First-principles data

r2SCAN+rVV10 run on La2Rh4Pb3 (Cmce) finished: mean atomic volume = 21 A^3/atom